| Compound | Space group | Theory | Result |
|---|---|---|---|
| MgNi2RhC | P4/mmm | r2SCAN meta-GGA | avg. Bader charge (Mg) 1.61 e; avg. Bader charge (Ni) -0.02 e; avg. Bader charge (Rh) -0.56 e; avg. Bader charge (C) -1.00 e |
| Ba4NTe2 | I4/mmm | r2SCAN+rVV10 | cell volume per atom 36.4 Å³ per atom |
| Li2Mg2Si4O11 | P-1 | r2SCAN meta-GGA | m*_h (12° off [101]) 8.9 m0; m*_h (15° off [11−1]) 20 m0; hole effective mass at 21° from the b axis 28 m0 |
| Cs3BaPb2Br9 | P-3m1 | r2SCAN shifted to the HSE06 gap with spin–orbit coupling | computed onset–gap separation (E_onset − E_gap) 0.05 eV; energy at which direct absorption first reaches 10 per micrometre 3.21 eV; direct absorption coefficient at 589 nm 0.00 per μm; photovoltaic efficiency limit of a 0.5 μm film from direct optical transitions 7.5 % |
| Hf2TiInN | P4/mmm | r2SCAN meta-GGA | unscreened intraband plasma energy 1.84 eV; lowest plasmon energy 16.40 eV; solar absorptance at zero transmittance 48 %; luminous transmittance of a 10 nm thick film 23 %; hyperbolic bandwidth 0.00 eV; mean ε2 over 800–2500 nm (interband only, no Drude term) 33 |
| Bi4Te2O9Br2 | P4mm | r2SCAN+rVV10 | valence-band separation E_v1 − E_v2 0.07 eV |
| CsNpF8 | P4/nmm | r2SCAN meta-GGA | computed band gap 2.23 eV |
| CsCrP2Se2S5 | C2 | r2SCAN+rVV10 shifted to the HSE06 gap | n(589 nm) nearly ⊥ ab 2.33; refractive index along the b axis at 589 nm 2.52; refractive index for 589 nm light polarised at an angle of 4° to the a-axis 2.58 |
| TiNb12In3 | Pmmm | r2SCAN meta-GGA | interband imaginary permittivity ε″ at 3 eV 18; interband imaginary permittivity ε″ at 5 eV 11 |
| YAuTe2 | Cm | r2SCAN meta-GGA | r2SCAN-calculated gap in the absence of spin-orbit effects 0.33 eV |
| Cs4CePm3S8 | R-3m | r2SCAN+rVV10 | minimum Pm–S interatomic distance 2.85 Å; minimum Ce–S interatomic distance 2.87 Å; minimum Cs–S interatomic distance 3.48 Å |
| HfNbC2 | R-3m | r2SCAN meta-GGA | bulk modulus 280 GPa |